Calculated properties

According to r²SCAN, the neutral point defect Co(Mg) in MgCo (Fd-3m) (24-atom supercell, Co-rich conditions) (remark: doubtful: the cells may differ in a second way, such as a distortion that only some of them made, so their differences needn't come from the stated change) has a defect formation energy of 0.4 eV.

At the r²SCAN level, the point defect Os(Ru) in PdRuF6 (R-3) (1 out of 4) (remark: doubtful: the cells may be in different spin or electronic states, so their differences needn't come from the stated change) shows a substitution energy of 0.3 eV.

At the GGA-PBEsol level, a slab cut parallel to the (10-11) plane of Ti2Ta (approximately 9 Å thick) shows a lattice constant a of 4.611 Å, a lattice constant b of 9.704 Å, a mean distance to the nearest neighbour of 2.652 Å and a height between the outermost atoms of 6.759 Å.

At the PET-OMat-S (machine-learned potential) level, FeCo2Ni5 (Cmmm) shows an energy of formation of 0.0 eV per atom.